DFT results

compound	case	theory	remark	work function [eV]
MoReS3Se	sheet, +1.5% uniaxial strain along a shortest lattice vector	PBEsol	doubtful	4.56